{"formula": "MoNbSSe₃", "sg": "P3m1", "case": "In(Mo) (next to 6 Se), 1 in 6", "xc": "r²SCAN+rVV10", "energy of substitution [eV]": 3.68}
{"formula": "B6As", "sg": "R-3m", "case": "C substituting for B (next to 6 B), 1 in 24", "xc": "DFT-PBE", "energy of substitution [eV]": 2.98}
{"formula": "WMo3Se4Te4", "sg": "P3m1", "case": "Bi substituting for Te (site 2 of 4), 1 in 12", "xc": "MACE-MPA-0 (machine-learned potential)", "remark": "doubtful: it includes the strain energy of another functional's geometry", "energy of substitution [eV]": 1.15}
{"formula": "AlAuGa", "sg": "R3̄m", "case": "Ag(Au), 1 in 8", "xc": "PET-MAD-S 1.6 (machine-learned potential)", "energy of substitution [eV]": 1.20}